Relaxed structures from a DFT study of the N-terminated rock-salt TaN(111) / C54 TiSi2(001) junction

They can include metastable forms and reference structures, such as a clean host or a free molecule. Learned potentials proposed many of the starting structures, and made any amorphous part.

The stack (28 N, 30 Si, 28 Ta and 15 Ti atoms), relaxed in r2SCAN under constraints:
101
Lattice="8.2451 0 0 -4.141 7.1297 0 0 0 33" pbc="T T F"
Ta 1.765 0.355 6.5
Ta 7.063 1.373 6.5
Ta 4.116 2.392 6.5
Ta 1.168 3.411 6.5
Ta -1.779 4.429 6.5
Ta 3.519 5.448 6.5
Ta 0.572 6.466 6.5
N 3.531 0.693 7.766
N 0.584 1.711 7.766
N 5.882 2.73 7.766
N 2.934 3.748 7.766
N -0.013 4.767 7.766
N -2.96 5.785 7.766
N 2.338 6.804 7.766
Ta -0.001 0.012 9.032
Ta 5.297 1.03 9.032
Ta 2.35 2.049 9.032
Ta -0.597 3.067 9.032
Ta 4.7 4.086 9.032
Ta 1.753 5.104 9.032
Ta -1.194 6.123 9.032
N 1.819 0.348 10.224
N 7.162 1.334 10.313
N 4.016 2.263 10.333
N 1.168 3.201 10.279
N -1.869 4.56 10.296
N 3.707 5.535 10.267
N 0.364 6.582 10.339
Ta 5.874 2.754 11.388
Ta 2.916 3.881 11.382
Ta 0.015 4.649 11.371
Ta 2.228 6.691 11.39
Ta 0.669 1.52 11.675
Ta -2.926 5.968 11.718
Ta 3.339 0.624 11.855
N 2.368 2.285 12.715
N -0.611 3.033 12.712
N 5.312 1.002 12.756
N 4.694 4.125 12.778
N 1.652 5.098 12.778
N -1.099 5.829 12.784
N 3.871 7.079 12.789
Ta 6.994 1.364 14.147
Ta 4.061 2.358 14.096
Ta 1.12 3.388 14.099
Ta 3.394 5.469 14.156
Ta 0.303 6.617 14.239
Ta -1.898 4.678 14.368
N 0.587 1.681 14.941
N 5.888 2.792 14.956
N 2.837 3.751 15.065
N 2.253 6.81 15.053
N -0.038 4.639 15.263
N -3.287 5.776 15.353
Ta 1.911 0.351 15.591
N 3.856 0.961 15.579
Ti -0.097 4.085 17.342
Ti 4 1.464 17.529
Ti 4.073 6.25 17.507
Si 6.844 1.441 17.739
Si 1.241 1.58 17.73
Si 2.786 3.782 17.663
Si 5.456 3.976 17.734
Si -1.508 6.28 17.822
Si 1.25 6.427 17.781
Si 4.714 0.349 19.847
Si 7.528 0.38 19.812
Si 0.572 2.742 19.791
Si 3.386 2.727 19.809
Ti 6.111 2.715 19.837
Si -0.724 5.092 19.796
Ti 2.008 5.098 19.782
Si 4.724 5.083 19.796
Ti 1.982 0.378 19.895
Si 0.604 5.076 21.948
Si 3.386 5.143 21.946
Si 0.584 0.32 21.98
Si 3.4 0.391 21.982
Ti 6.125 0.36 21.964
Ti 1.987 2.729 21.952
Si 4.705 2.705 21.963
Si -0.725 2.773 21.962
Ti -2.134 5.113 21.951
Ti -0.063 1.547 24.108
Si 2.668 1.517 24.108
Si 5.451 1.577 24.108
Si -1.461 3.893 24.108
Ti 4.053 3.924 24.108
Si 1.323 3.954 24.108
Si -2.806 6.33 24.108
Ti -0.075 6.3 24.108
Si 2.656 6.27 24.108
Ti 4.06 1.547 26.24
Si 6.791 1.517 26.24
Si 1.329 1.577 26.24
Ti -0.069 3.924 26.24
Si 2.662 3.893 26.24
Si 5.445 3.954 26.24
Si -1.467 6.27 26.24
Si 1.316 6.33 26.24
Ti 4.047 6.3 26.24

The stack (28 N, 30 Si, 28 Ta and 15 Ti atoms), relaxed in r2SCAN under constraints:
101
Lattice="8.2451 0 0 -4.141 7.1297 0 0 0 33" pbc="T T F"
Ta 1.765 0.355 6.5
Ta 7.063 1.373 6.5
Ta 4.116 2.392 6.5
Ta 1.168 3.411 6.5
Ta -1.779 4.429 6.5
Ta 3.519 5.448 6.5
Ta 0.572 6.466 6.5
N 3.531 0.693 7.766
N 0.584 1.711 7.766
N 5.882 2.73 7.766
N 2.934 3.748 7.766
N -0.013 4.767 7.766
N -2.96 5.785 7.766
N 2.338 6.804 7.766
Ta -0.001 0.012 9.032
Ta 5.297 1.03 9.032
Ta 2.35 2.049 9.032
Ta -0.597 3.067 9.032
Ta 4.7 4.086 9.032
Ta 1.753 5.104 9.032
Ta -1.194 6.123 9.032
N 1.804 0.305 10.235
N 3.61 5.496 10.248
N 7.013 1.433 10.271
N 4.181 2.402 10.264
N 1.076 3.199 10.27
N -1.885 4.414 10.323
N 0.608 6.588 10.295
Ta 2.821 3.824 11.364
Ta 0.019 4.782 11.359
Ta 3.416 0.857 11.631
Ta 0.536 1.48 11.627
Ta 2.479 6.82 11.616
Ta 5.803 2.718 11.754
Ta -2.998 5.923 11.753
N -1.115 6.15 12.609
N -0.579 3.044 12.682
N 5.221 0.873 12.782
N 2.207 2.167 12.785
N 4.574 4.155 12.753
N 1.717 5.116 12.753
N 0.109 0.008 13.125
Ta 6.928 1.376 14.025
Ta 4.049 2.411 13.987
Ta 1.079 3.393 14.132
Ta 3.42 5.493 14.23
Ta 0.302 6.534 14.183
N -0.087 4.8 15.011
N 2.155 6.76 15.016
N 5.707 2.606 15.097
N 2.805 3.752 15.054
N 3.404 0.676 15.269
N 0.337 2.016 15.417
N -3.292 5.676 15.656
Ta 1.505 0.464 15.804
Ta -1.835 4.273 15.79
Ti 4.348 0.546 17.716
Ti 0.306 2.809 17.666
Ti 4.515 5.371 17.8
Si 3.135 2.861 17.932
Si 5.743 2.975 17.894
Si 1.607 5.439 17.95
Si 7.141 0.393 17.961
Si -0.963 5.279 17.98
Si 1.759 0.594 18.177
Si 3.757 1.739 20.022
Ti 6.49 1.731 20.018
Si -0.362 4.081 19.994
Ti 2.368 4.113 20.022
Si 5.096 4.079 20.003
Si 0.969 6.481 20.039
Si 3.749 6.496 20.041
Si 0.94 1.789 20.063
Ti -1.756 6.427 20.122
Ti 2.369 1.719 22.17
Si 5.092 1.685 22.171
Si -0.37 1.756 22.183
Ti -1.755 4.102 22.16
Si 0.968 4.07 22.165
Si 3.763 4.13 22.164
Si -3.178 6.437 22.201
Si -0.357 6.515 22.203
Ti 2.357 6.478 22.177
Ti 0.312 0.535 24.322
Si 3.043 0.505 24.322
Si 5.826 0.565 24.322
Si -1.086 2.881 24.322
Si 1.697 2.942 24.322
Ti 4.428 2.911 24.322
Si -2.432 5.318 24.322
Ti 0.299 5.288 24.322
Si 3.03 5.258 24.322
Ti 4.434 0.535 26.454
Si 7.165 0.505 26.454
Si 1.703 0.565 26.454
Ti 0.306 2.911 26.454
Si 3.037 2.881 26.454
Si 5.82 2.942 26.454
Si -1.092 5.258 26.454
Si 1.691 5.318 26.454
Ti 4.422 5.288 26.454

The stack (28 N, 30 Si, 28 Ta and 15 Ti atoms), relaxed in r2SCAN under constraints:
101
Lattice="8.2451 0 0 -4.141 7.1297 0 0 0 33" pbc="T T F"
Ta 1.765 0.355 6.5
Ta 7.063 1.373 6.5
Ta 4.116 2.392 6.5
Ta 1.168 3.411 6.5
Ta -1.779 4.429 6.5
Ta 3.519 5.448 6.5
Ta 0.572 6.466 6.5
N 3.531 0.693 7.766
N 0.584 1.711 7.766
N 5.882 2.73 7.766
N 2.934 3.748 7.766
N -0.013 4.767 7.766
N -2.96 5.785 7.766
N 2.338 6.804 7.766
Ta -0.001 0.012 9.032
Ta 5.297 1.03 9.032
Ta 2.35 2.049 9.032
Ta -0.597 3.067 9.032
Ta 4.7 4.086 9.032
Ta 1.753 5.104 9.032
Ta -1.194 6.123 9.032
N 4.087 2.395 10.191
N 1.771 0.233 10.308
N 7.215 1.386 10.263
N 0.991 3.578 10.326
N -1.759 4.498 10.285
N 3.647 5.519 10.342
N 0.504 6.319 10.265
Ta 5.877 2.691 11.374
Ta 3.669 0.7 11.518
Ta 2.897 3.755 11.456
Ta 2.226 6.915 11.502
Ta 0.862 1.785 11.551
Ta 0.01 4.709 11.994
Ta -3.056 5.82 11.96
N 1.803 5.149 12.506
N -1.219 6.158 12.543
N -0.614 2.941 12.634
N 4.713 4.021 12.644
N -0.056 0.124 12.672
N 2.48 2.06 12.732
N 5.357 1.112 12.793
Ta 4.083 2.418 13.972
Ta 7.151 1.437 14.169
N 0.582 1.794 15.109
N 5.936 2.736 15.086
N 3.052 3.802 15.058
N 0.078 4.837 15.103
N 3.581 0.796 15.186
N 2.355 6.928 15.196
N -2.816 5.798 15.252
Ta 3.563 5.532 15.838
Ta 1.307 3.465 15.896
Ta 1.803 0.443 16.005
Ta -1.664 4.343 16.01
Ta 0.565 6.559 16.02
Si 1.686 2.083 18.2
Si 0.135 4.487 18.161
Si 4.235 6.857 18.214
Ti 6.985 2.144 18.305
Si 5.418 4.422 18.294
Ti 2.796 4.496 18.367
Ti -1.205 6.824 18.447
Si 1.514 6.937 18.431
Si 4.215 2.184 18.479
Si 7.669 0.894 20.437
Ti 0.787 3.299 20.409
Si 2.2 0.979 20.507
Si 3.52 3.291 20.535
Si 6.286 3.358 20.451
Si -0.586 5.636 20.523
Si 2.187 5.744 20.495
Ti 4.917 5.713 20.459
Ti 4.924 0.945 20.565
Si 3.511 0.917 22.648
Ti 0.8 0.955 22.631
Si 6.353 1.001 22.632
Si -0.592 3.29 22.598
Ti 4.927 3.33 22.641
Si 2.173 3.373 22.616
Si -1.936 5.742 22.619
Ti 0.803 5.71 22.639
Si 3.526 5.662 22.619
Ti 2.864 2.142 24.775
Si 5.595 2.111 24.775
Si 0.133 2.172 24.775
Ti -1.265 4.519 24.775
Si 1.466 4.489 24.775
Si 4.249 4.548 24.775
Si -2.663 6.865 24.775
Si 0.121 6.925 24.775
Ti 2.852 6.895 24.775
Si 1.472 2.111 26.907
Ti 6.986 2.142 26.907
Si 4.255 2.172 26.907
Si 0.127 4.548 26.907
Ti 2.858 4.519 26.907
Si 5.589 4.489 26.907
Si -4.002 6.925 26.907
Ti -1.271 6.895 26.907
Si 1.46 6.865 26.907

The stack (28 N, 30 Si, 28 Ta and 15 Ti atoms), relaxed in r2SCAN under constraints:
101
Lattice="8.2451 0 0 -4.141 7.1297 0 0 0 33" pbc="T T F"
Ta 1.765 0.355 6.5
Ta 7.063 1.373 6.5
Ta 4.116 2.392 6.5
Ta 1.168 3.411 6.5
Ta -1.779 4.429 6.5
Ta 3.519 5.448 6.5
Ta 0.572 6.466 6.5
N 3.531 0.693 7.766
N 0.584 1.711 7.766
N 5.882 2.73 7.766
N 2.934 3.748 7.766
N -0.013 4.767 7.766
N -2.96 5.785 7.766
N 2.338 6.804 7.766
Ta -0.001 0.012 9.032
Ta 5.297 1.03 9.032
Ta 2.35 2.049 9.032
Ta -0.597 3.067 9.032
Ta 4.7 4.086 9.032
Ta 1.753 5.104 9.032
Ta -1.194 6.123 9.032
N -1.824 4.282 10.239
N 1.65 0.509 10.296
N 7.165 1.334 10.311
N 4.001 2.469 10.336
N 1.197 3.322 10.288
N 3.423 5.376 10.313
N 0.751 6.504 10.264
Ta -0.047 4.789 11.391
Ta -2.91 5.786 11.392
Ta 3.456 0.445 11.524
Ta 5.836 2.584 11.555
Ta 2.301 6.704 11.808
Ta 0.539 1.701 11.925
Ta 3.044 3.667 11.94
N 5.274 0.973 12.522
N 2.365 1.982 12.6
N -0.666 3.114 12.636
N 1.741 5.014 12.562
N 4.089 7.086 12.559
N 4.818 4.087 12.682
N -1.215 5.996 12.705
Ta -1.721 4.501 14.068
N 5.819 2.809 15.089
N -2.812 5.829 15.14
N -0.058 4.559 15.179
N 3.667 0.642 15.303
N 2.896 3.89 15.318
N 0.513 1.59 15.356
Ta 4.093 2.462 16.006
Ta 0.473 6.234 16.034
Ta 3.815 5.441 16.129
N 2.372 6.818 16.117
Ta 1.898 0.387 16.21
Ta 6.967 1.645 16.165
Ta 1.201 3.271 16.279
Si 5.161 1.995 18.339
Ti -1.722 4.392 18.291
Si -0.224 2.129 18.426
Si 3.792 4.269 18.382
Si -3.216 6.679 18.43
Si -0.417 6.798 18.364
Ti 2.378 6.78 18.372
Ti 2.39 2.01 18.52
Si 0.969 4.519 18.457
Si 5.853 0.861 20.53
Si -1.083 3.185 20.512
Ti 4.443 3.19 20.537
Si 3.061 5.548 20.535
Si -2.411 5.597 20.508
Ti 0.33 0.833 20.561
Si 3.052 0.79 20.59
Si 1.697 3.269 20.592
Ti 0.298 5.604 20.566
Ti 4.455 0.828 22.685
Si 7.177 0.793 22.682
Si 1.719 0.869 22.694
Ti 0.305 3.212 22.691
Si 3.044 3.167 22.687
Si 5.835 3.254 22.674
Si -1.091 5.537 22.688
Si 1.724 5.624 22.674
Ti 4.445 5.584 22.681
Si 0.994 1.99 24.83
Ti 6.508 2.021 24.83
Si 3.777 2.051 24.83
Si -0.352 4.427 24.83
Ti 2.379 4.397 24.83
Si 5.11 4.367 24.83
Si 0.981 6.744 24.83
Ti -1.749 6.774 24.83
Si 3.765 6.804 24.83
Ti 2.385 2.021 26.962
Si 5.116 1.99 26.962
Si -0.346 2.051 26.962
Ti -1.743 4.397 26.962
Si 0.988 4.367 26.962
Si 3.771 4.427 26.962
Si -3.141 6.744 26.962
Si -0.358 6.804 26.962
Ti 2.373 6.774 26.962

The stack (28 N, 28 Si, 28 Ta and 14 Ti atoms), relaxed in r2SCAN under constraints:
98
Lattice="8.2451 0 0 -4.141 7.1297 0 0 0 33" pbc="T T F"
Ta 1.765 0.355 6.5
Ta 7.063 1.373 6.5
Ta 4.116 2.392 6.5
Ta 1.168 3.411 6.5
Ta -1.779 4.429 6.5
Ta 3.519 5.448 6.5
Ta 0.572 6.466 6.5
N 3.531 0.693 7.766
N 0.584 1.711 7.766
N 5.882 2.73 7.766
N 2.934 3.748 7.766
N -0.013 4.767 7.766
N -2.96 5.785 7.766
N 2.338 6.804 7.766
Ta -0.001 0.012 9.032
Ta 5.297 1.03 9.032
Ta 2.35 2.049 9.032
Ta -0.597 3.067 9.032
Ta 4.7 4.086 9.032
Ta 1.753 5.104 9.032
Ta -1.194 6.123 9.032
N 1.775 0.35 10.171
N 7.129 1.249 10.3
N 4.075 2.42 10.322
N 1.288 3.327 10.299
N -1.926 4.555 10.266
N 3.533 5.444 10.279
N 0.61 6.503 10.314
Ta 6.013 2.741 11.396
Ta -0.071 4.655 11.357
Ta 3.424 0.653 11.606
Ta 0.736 1.597 11.645
Ta -2.957 6.007 11.643
Ta 2.978 3.809 11.731
Ta 2.396 6.734 11.701
N 5.281 1.142 12.734
N 4.863 4.123 12.74
N -0.522 2.996 12.805
N 1.542 5.009 12.799
N -1.161 5.997 12.764
N 2.298 2.037 12.895
N 0.131 0.064 12.969
Ta 4.028 2.465 14.017
Ta 3.477 5.484 13.999
Ta 0.535 6.535 13.974
Ta 7.066 1.234 14.076
Ta -1.831 4.348 14.149
Ta 1.162 3.352 14.209
N -3.039 5.597 15.076
N 3.688 0.714 15.222
N 5.882 2.656 15.163
N -0.023 4.878 15.263
N 2.322 6.8 15.302
N 0.504 1.858 15.433
N 2.945 3.763 15.354
Ti 5.334 1.083 16.419
Ti 1.855 5.27 16.493
Ta 2.266 0.665 16.711
Si -3.177 5.553 16.801
Si 3.795 3.485 16.942
Si -0.709 5.4 16.905
Si -0.035 2.077 17.094
Si 1.246 6.686 18.696
Si 6.606 1.933 18.833
Ti 4.059 6.76 18.772
Ti 4.02 1.898 18.856
Si 1.445 1.973 18.893
Ti -0.075 4.166 18.91
Si 2.57 4.291 18.864
Si 5.54 4.255 18.885
Si -1.429 6.616 18.949
Si 2.615 6.621 20.912
Ti -0.089 1.88 20.955
Si 2.694 1.864 21.028
Si 5.423 1.933 21.016
Si -1.49 4.231 21.027
Si 1.313 4.318 21.032
Ti 4.043 4.29 20.979
Ti -0.047 6.644 20.993
Si -2.829 6.662 20.974
Si 0.6 0.676 23.142
Si 3.383 0.736 23.142
Ti 6.114 0.706 23.142
Si -0.745 3.113 23.142
Ti 1.986 3.083 23.142
Si 4.717 3.053 23.142
Si 0.588 5.429 23.142
Ti -2.143 5.459 23.142
Si 3.371 5.49 23.142
Ti 1.992 0.706 25.274
Si 4.723 0.676 25.274
Si 7.506 0.736 25.274
Si 0.594 3.053 25.274
Si 3.377 3.113 25.274
Ti 6.108 3.083 25.274
Si 4.71 5.429 25.274
Si -0.752 5.49 25.274
Ti 1.979 5.459 25.274

The stack (28 N, 28 Si, 28 Ta and 14 Ti atoms), relaxed in r2SCAN under constraints:
98
Lattice="8.2451 0 0 -4.141 7.1297 0 0 0 33" pbc="T T F"
Ta 1.765 0.355 6.5
Ta 7.063 1.373 6.5
Ta 4.116 2.392 6.5
Ta 1.168 3.411 6.5
Ta -1.779 4.429 6.5
Ta 3.519 5.448 6.5
Ta 0.572 6.466 6.5
N 3.531 0.693 7.766
N 0.584 1.711 7.766
N 5.882 2.73 7.766
N 2.934 3.748 7.766
N -0.013 4.767 7.766
N -2.96 5.785 7.766
N 2.338 6.804 7.766
Ta -0.001 0.012 9.032
Ta 5.297 1.03 9.032
Ta 2.35 2.049 9.032
Ta -0.597 3.067 9.032
Ta 4.7 4.086 9.032
Ta 1.753 5.104 9.032
Ta -1.194 6.123 9.032
N 1.224 3.395 10.183
N 3.501 5.427 10.173
N 1.654 0.417 10.319
N 7.018 1.202 10.314
N 4.05 2.482 10.315
N -1.679 4.482 10.29
N 0.632 6.361 10.319
Ta 3.528 0.638 11.341
Ta 5.923 2.732 11.43
Ta 0.449 1.881 11.521
Ta -3.021 5.725 11.458
Ta 2.818 3.899 11.57
Ta 0.1 4.598 11.61
Ta 2.413 6.61 11.624
N 5.301 0.993 12.729
N 2.298 2.045 12.721
N 0.006 0.038 12.794
N 4.69 4.086 12.779
N -1.224 6.106 12.764
N -0.704 3.104 12.976
N 1.681 5.058 13.045
Ta 4.065 2.363 14.035
Ta 1.735 0.414 14.141
Ta 6.965 1.402 14.233
Ta 3.484 5.46 14.247
Ta 0.504 6.489 14.17
Ta 1.078 3.418 14.346
Ta -1.885 4.436 14.267
N -0.057 0.102 15.308
N 5.12 1.035 15.439
N 2.424 2.075 15.359
N 4.586 3.921 15.381
N -1.223 6.212 15.413
N -0.743 3.094 15.546
N 1.7 5.176 15.61
Ti 3.919 2.413 16.656
Ti 0.779 6.696 16.911
Si -1.899 6.238 17.034
Si -4.062 7.027 17.029
Si 2.702 4.896 17.101
Si -1.008 3.104 17.283
Si 4.274 0.957 18.949
Si 1.663 0.919 18.965
Ti 7.144 0.901 19.019
Si 5.583 3.261 19.002
Si 0.425 3.203 19.099
Si 1.54 5.596 19.118
Si 4.508 5.587 19.145
Ti 3 3.3 19.159
Ti -1.075 5.508 19.163
Ti 3.021 0.836 21.216
Si 5.712 0.817 21.162
Si 0.323 0.863 21.166
Ti -1.125 3.208 21.191
Si 4.406 3.25 21.248
Ti 3.003 5.613 21.216
Si 1.62 3.166 21.276
Si -2.513 5.582 21.258
Si 0.273 5.633 21.266
Si -0.438 2.005 23.379
Ti 5.076 2.035 23.379
Si 2.345 2.065 23.379
Si -1.784 4.442 23.379
Ti 0.947 4.412 23.379
Si 3.678 4.381 23.379
Ti -3.182 6.788 23.379
Si -0.451 6.758 23.379
Si 2.332 6.818 23.379
Ti 0.953 2.035 25.511
Si 3.684 2.005 25.511
Si 6.467 2.065 25.511
Si -0.445 4.381 25.511
Si 2.339 4.442 25.511
Ti 5.07 4.412 25.511
Si -1.79 6.818 25.511
Ti 0.941 6.788 25.511
Si 3.672 6.758 25.511

The stack (28 N, 28 Si, 28 Ta and 14 Ti atoms), relaxed in r2SCAN under constraints:
98
Lattice="8.2451 0 0 -4.141 7.1297 0 0 0 33" pbc="T T F"
Ta 1.765 0.355 6.5
Ta 7.063 1.373 6.5
Ta 4.116 2.392 6.5
Ta 1.168 3.411 6.5
Ta -1.779 4.429 6.5
Ta 3.519 5.448 6.5
Ta 0.572 6.466 6.5
N 3.531 0.693 7.766
N 0.584 1.711 7.766
N 5.882 2.73 7.766
N 2.934 3.748 7.766
N -0.013 4.767 7.766
N -2.96 5.785 7.766
N 2.338 6.804 7.766
Ta -0.001 0.012 9.032
Ta 5.297 1.03 9.032
Ta 2.35 2.049 9.032
Ta -0.597 3.067 9.032
Ta 4.7 4.086 9.032
Ta 1.753 5.104 9.032
Ta -1.194 6.123 9.032
N 3.581 5.488 10.22
N 1.709 0.365 10.276
N 7.156 1.318 10.261
N 4.007 2.383 10.284
N 1.17 3.268 10.269
N -1.893 4.539 10.293
N 0.72 6.453 10.284
Ta 5.887 2.694 11.35
Ta 3.514 0.54 11.511
Ta 2.839 3.892 11.547
Ta -0.03 4.679 11.461
Ta 2.497 6.815 11.632
Ta -3.055 5.923 11.698
Ta 0.703 1.655 11.781
N 5.29 1.066 12.718
N 2.48 2.094 12.69
N -0.624 3.04 12.753
N 4.636 4.038 12.769
N 1.625 5.101 12.769
N -1.255 5.977 12.752
N 0.199 0.099 13.041
Ta 0.443 6.449 13.901
Ta 7.062 1.353 13.967
Ta 3.374 5.603 13.997
Ta -1.931 4.387 14.121
Ta 3.748 2.529 14.358
N 3.575 0.696 15.046
N 5.724 2.633 15.022
N -0.223 4.906 15.229
N -3.135 5.479 15.206
N 2.192 6.869 15.156
N 2.699 4.061 15.307
N 0.298 1.601 15.574
Ta 0.84 3.406 16.201
Ti 5.248 1.092 16.45
Ta 2.418 0.86 16.807
Si -2.925 5.678 16.915
Si -0.348 5.735 16.938
Ti 2.443 5.758 16.869
Si 3.305 3.258 16.987
Si -0.364 0.96 17.066
Si 1.458 2.215 18.796
Si -1.315 2.267 18.801
Si 1.527 6.963 18.917
Ti 4.268 2.063 19.032
Si -2.445 4.418 18.957
Si 2.92 4.45 19.041
Ti 0.239 4.47 19.003
Ti -3.877 6.752 19.005
Si -1.153 6.78 19.049
Ti 0.188 2.091 21.056
Si 2.911 2.069 21.127
Si 5.738 2.135 21.11
Si -1.191 4.437 21.124
Si 1.589 4.509 21.135
Ti 4.357 4.482 21.118
Si 2.903 6.822 21.082
Si -2.512 6.878 21.122
Ti 0.225 6.866 21.141
Si 0.884 0.88 23.264
Si 3.667 0.94 23.264
Ti 6.398 0.91 23.264
Si -0.461 3.317 23.264
Ti 2.27 3.287 23.264
Si 5.001 3.257 23.264
Si 0.872 5.633 23.264
Ti -1.859 5.663 23.264
Si 3.655 5.694 23.264
Si -0.456 0.94 25.396
Ti 2.276 0.91 25.396
Si 5.007 0.88 25.396
Ti -1.854 3.287 25.396
Si 0.878 3.257 25.396
Si 3.661 3.317 25.396
Si -3.252 5.633 25.396
Si -0.468 5.694 25.396
Ti 2.263 5.663 25.396

One of the parted halves (28 N and 28 Ta atoms), relaxed in r2SCAN with the first 21 atoms held:
56
Lattice="8.2451 0 0 -4.141 7.1297 0 0 0 33" pbc="T T F"
Ta 1.765 0.355 6.5
Ta 7.063 1.373 6.5
Ta 4.116 2.392 6.5
Ta 1.168 3.411 6.5
Ta -1.779 4.429 6.5
Ta 3.519 5.448 6.5
Ta 0.572 6.466 6.5
N 3.531 0.693 7.766
N 0.584 1.711 7.766
N 5.882 2.73 7.766
N 2.934 3.748 7.766
N -0.013 4.767 7.766
N -2.96 5.785 7.766
N 2.338 6.804 7.766
Ta -0.001 0.012 9.032
Ta 5.297 1.03 9.032
Ta 2.35 2.049 9.032
Ta -0.597 3.067 9.032
Ta 4.7 4.086 9.032
Ta 1.753 5.104 9.032
Ta -1.194 6.123 9.032
N 1.771 0.347 10.161
N 7.073 1.439 10.323
N 4.166 2.344 10.318
N 1.12 3.239 10.27
N -1.847 4.406 10.318
N 3.696 5.481 10.272
N 0.444 6.592 10.278
Ta 2.871 3.831 11.395
Ta 0.084 4.768 11.387
Ta 2.296 6.706 11.383
Ta 3.341 0.639 11.667
Ta 0.735 1.571 11.659
Ta -2.92 5.982 11.669
Ta 5.872 2.734 11.776
N 5.233 0.88 12.789
N 2.365 2.196 12.806
N -0.438 3.076 12.79
N 4.595 4.23 12.789
N 1.749 5.104 12.759
N -1.076 6.029 12.795
N 3.955 7.092 12.798
Ta 4.146 2.423 14.033
Ta -1.784 4.382 14.042
Ta 7.007 1.394 14.064
Ta 1.118 3.357 14.295
Ta 3.588 5.438 14.292
Ta 0.54 6.536 14.291
N 5.883 2.728 15.06
N 2.894 3.777 15.074
N 0.023 4.784 15.072
N 2.328 6.76 15.078
N 3.526 0.74 15.219
N 0.538 1.688 15.227
N -2.923 5.766 15.221
Ta 1.763 0.357 15.835

One of the parted halves (28 N and 28 Ta atoms), relaxed in r2SCAN with the first 21 atoms held:
56
Lattice="8.2451 0 0 -4.141 7.1297 0 0 0 33" pbc="T T F"
Ta 1.765 0.355 6.5
Ta 7.063 1.373 6.5
Ta 4.116 2.392 6.5
Ta 1.168 3.411 6.5
Ta -1.779 4.429 6.5
Ta 3.519 5.448 6.5
Ta 0.572 6.466 6.5
N 3.531 0.693 7.766
N 0.584 1.711 7.766
N 5.882 2.73 7.766
N 2.934 3.748 7.766
N -0.013 4.767 7.766
N -2.96 5.785 7.766
N 2.338 6.804 7.766
Ta -0.001 0.012 9.032
Ta 5.297 1.03 9.032
Ta 2.35 2.049 9.032
Ta -0.597 3.067 9.032
Ta 4.7 4.086 9.032
Ta 1.753 5.104 9.032
Ta -1.194 6.123 9.032
N 7.068 1.366 10.199
N 1.615 0.442 10.286
N 4.244 2.35 10.292
N 1.075 3.321 10.3
N -1.782 4.248 10.276
N 3.474 5.573 10.301
N 0.726 6.538 10.274
Ta 2.94 3.737 11.342
Ta 3.429 0.627 11.409
Ta -0.022 4.891 11.415
Ta -2.861 5.709 11.405
Ta 0.425 1.693 11.698
Ta 5.976 2.594 11.689
Ta 2.383 6.954 11.695
N 5.06 0.995 12.847
N 2.333 2.055 12.756
N -0.532 3.279 12.837
N 4.695 4.063 12.755
N 1.764 5.109 12.755
N -1.203 6.124 12.798
N -4.012 6.967 12.822
Ta 7.052 1.37 13.938
Ta 1.657 0.358 14.237
Ta 1.104 3.394 14.244
Ta -1.767 4.36 14.25
Ta 3.49 5.507 14.235
Ta 4.128 2.373 14.253
Ta 0.576 6.541 14.267
N 2.918 3.753 15.024
N 3.466 0.693 15.1
N 0.629 1.737 15.118
N 5.817 2.763 15.111
N -0.015 4.806 15.095
N -2.954 5.747 15.084
N 2.303 6.747 15.117

One of the parted halves (30 Si and 15 Ti atoms), relaxed in r2SCAN with the first 18 atoms held:
45
Lattice="8.2451 0 0 -4.141 7.1297 0 0 0 33" pbc="T T F"
Si 0.6 0.676 23.142
Si 3.383 0.736 23.142
Ti 6.114 0.706 23.142
Si -0.745 3.113 23.142
Ti 1.986 3.083 23.142
Si 4.717 3.053 23.142
Si 0.588 5.429 23.142
Ti -2.143 5.459 23.142
Si 3.371 5.49 23.142
Ti 1.992 0.706 25.274
Si 4.723 0.676 25.274
Si 7.506 0.736 25.274
Si 0.594 3.053 25.274
Si 3.377 3.113 25.274
Ti 6.108 3.083 25.274
Si 4.71 5.429 25.274
Si -0.752 5.49 25.274
Ti 1.979 5.459 25.274
Si 4.771 0.595 16.742
Ti 1.992 0.706 16.741
Si 7.468 0.806 16.735
Si 0.63 2.992 16.732
Ti 6.106 3.082 16.74
Si 3.326 3.192 16.742
Si 4.756 5.364 16.738
Si -0.792 5.547 16.735
Ti 1.98 5.459 16.737
Ti 4.049 1.894 18.833
Ti -0.08 4.27 18.841
Ti 4.039 6.649 18.837
Si 1.319 1.926 18.873
Si 6.78 1.863 18.874
Si 2.649 4.244 18.878
Si 5.436 4.3 18.876
Si -1.477 6.616 18.874
Si 1.309 6.674 18.877
Ti -0.073 1.894 21.006
Si 2.66 1.851 20.999
Si 5.437 1.936 20.999
Si -1.469 4.228 21.002
Si 1.309 4.313 21.002
Ti 4.044 4.271 21.006
Ti -0.085 6.647 21.006
Si 2.65 6.606 21.001
Si -2.817 6.691 21
